Compound, Symmetry, System, Theory, Result
In6OsFe, Pmn2_1, -, HSE06 hybrid DFT, computed band-gap energy 0.83 eV
Zn2NiFe(110), P4/mmm, 7.4 Å film, r2SCAN meta-GGA, work function Φ 4.47 eV
WIr2In, P4/mmm, "(110) surface, 16.1 Å film", HSE06 hybrid DFT, work function Φ 4.64 eV
ZnYMgCa(110), P4mm, 7.6 Å film, r2SCAN meta-GGA, avg. NN distance r_NN 3.083 Å; film thickness (nucleus to nucleus) 5.505 Å; minimum interatomic distance 2.926 Å